DFT results

ordered Sn0.5Ge0.25Si0.25 (P3m1), uniaxially strained by +2% along [0001]
functional: PET-OMAD-S (machine-learned potential)
volume: 27.8 Å3/atom